Simulation summary

Crystal & Space group & Case & Theory & Remark & Result \\
\hline
WS$_2$ & P6$_3$/mmc, #194 & +3% biaxial strain in the (0001) plane & SevenNet-l3i5+D3(BJ) (machine-learned potential) & - & elastic strain energy 26.67 meV per atom; average in-plane stress (tensile positive) 7.769 GPa \\
SnGeSi$_2$O$_8$ & C2, #5 & +2% biaxial strain in the (010) plane, other dimensions held & MACE-MPA-0 (machine-learned potential) & - & elastic strain energy 2.111 meV per atom; average in-plane stress (tensile positive) 1.009 GPa \\
hexagonal-diamond Ge & P6$_3$/mmc, #194 & +1.2% biaxial strain in the (0001) plane & GFN1-xTB (tight binding) & - & elastic strain energy 3.076 meV per atom; average in-plane stress (tensile positive) 1.660 GPa \\
PdAg2Cu3Sn2 & Pm & -0.8% uniaxial strain along [100] & LDA & doubtful & elastic strain energy 0.235 meV per atom \\
InGa2AlO6 & Cm & +0.8% biaxial strain in the (001) plane & PBE & - & elastic strain energy 1.379 meV per atom; average in-plane stress (tensile positive) 2.288 GPa \\
NaCl & - & +2% uniaxial strain along [001], other dimensions held & PBEsol & - & elastic strain energy 0.933 meV per atom; uniaxial stress (tension positive) 0.995 GPa \\
Si2CGe & Cm & -1.2% uniaxial strain along [100] & PET-OMAD-S (machine-learned potential) & - & elastic strain energy 1.434 meV per atom; uniaxial stress (tension positive) -2.498 GPa \\
HfGeO4 & Pmn21 & +0.8% biaxial strain in the (001) plane & PBEsol & - & elastic strain energy 0.682 meV per atom; average in-plane stress (tensile positive) 0.865 GPa \\